Calculated properties

| crystal | system | theory | remark | ¹⁷O QCC (C_Q) [MHz] |
|---|---|---|---|---|
| amorphous InGaZnO4 of low density (5.24 g/cm³) | O atom (bonded to 2 In and 2 Zn; 3.04 Å from the defect) at an O vacancy (charge 0; the missing O was bonded to 1 In, 1 Ga and 1 Zn; nearest metals In at 1.4 Å, Ga at 1.4 Å, Zn at 2.6 Å, Zn at 3.4 Å and Zn at 3.5 Å) | HSE06 on r2SCAN geometries | such values missed their lab check; a learned potential made the glass | 3.94 |